First-principles data

1. 3R-molybdenum disulphide [R3m], La on the Mo site: HSE06 La–S nearest-neighbour bond length for charge -3 2.69 Å, displacement of La from the lattice site in charge state -3 0.05 Å